Simulation summary

Formula; Theory; Remark; Result
a-Hf33.5Sc5.9O30.3N30.3; r2SCAN+rVV10; a learned potential made the glass; "phonon heat capacity C_v(500 K) in the harmonic approximation 0.311 J/g·K; phonon heat capacity C_v(600 K) in the harmonic approximation 0.322 J/g·K"
amorphous cobalt-iron-zirconium-boron alloy (39 at.% Co, 21 at.% Fe, 17 at.% Zr and 23 at.% B); r²SCAN; a learned potential made the glass; "phonon heat capacity C_v(500 K) in the harmonic approximation 0.445 J/g·K; phonon heat capacity C_v(600 K) in the harmonic approximation 0.453 J/g·K"
amorphous iron-hafnium-zirconium-boron alloy (57 at.% Fe, 13 at.% Hf, 10 at.% Zr and 20 at.% B); r²SCAN; a learned potential made the glass; "phonon heat capacity C_v(500 K) in the harmonic approximation 0.356 J/g·K; phonon heat capacity C_v(600 K) in the harmonic approximation 0.362 J/g·K"
amorphous Ge33As9Te58; r2SCAN+rVV10; a learned potential made the glass; "phonon heat capacity C_v(100 K) in the harmonic approximation 0.186 J/g·K; phonon heat capacity C_v(150 K) in the harmonic approximation 0.211 J/g·K; phonon heat capacity C_v(200 K) in the harmonic approximation 0.222 J/g·K; phonon heat capacity C_v(250 K) in the harmonic approximation 0.227 J/g·K; phonon heat capacity C_v(300 K) in the harmonic approximation 0.231 J/g·K; phonon heat capacity C_v(400 K) in the harmonic approximation 0.234 J/g·K"
amorphous Ti88Hf12 oxide; r2SCAN+rVV10; a learned potential made the glass; "phonon heat capacity C_v(500 K) in the harmonic approximation 0.687 J/g·K; phonon heat capacity C_v(600 K) in the harmonic approximation 0.713 J/g·K"
a-Zr26.1Si5.2Sr3.1O65.6; r2SCAN+rVV10; a learned potential made the glass; "phonon heat capacity C_v(100 K) in the harmonic approximation 0.188 J/g·K; phonon heat capacity C_v(150 K) in the harmonic approximation 0.292 J/g·K; phonon heat capacity C_v(200 K) in the harmonic approximation 0.373 J/g·K; phonon heat capacity C_v(250 K) in the harmonic approximation 0.434 J/g·K; phonon heat capacity C_v(300 K) in the harmonic approximation 0.479 J/g·K; phonon heat capacity C_v(400 K) in the harmonic approximation 0.537 J/g·K"
a-Si0.554C0.446:H (35 at.% H, ρ = 2.078 g/cm³); r2SCAN+rVV10; a learned potential made the glass; "phonon heat capacity C_v(500 K) in the harmonic approximation 1.24 J/g·K; phonon heat capacity C_v(600 K) in the harmonic approximation 1.34 J/g·K"
amorphous Co37Fe30P22Nb11; r²SCAN; a learned potential made the glass; "phonon heat capacity C_v(100 K) in the harmonic approximation 0.232 J/g·K; phonon heat capacity C_v(150 K) in the harmonic approximation 0.316 J/g·K; phonon heat capacity C_v(200 K) in the harmonic approximation 0.362 J/g·K; phonon heat capacity C_v(250 K) in the harmonic approximation 0.389 J/g·K; phonon heat capacity C_v(300 K) in the harmonic approximation 0.405 J/g·K; phonon heat capacity C_v(400 K) in the harmonic approximation 0.423 J/g·K"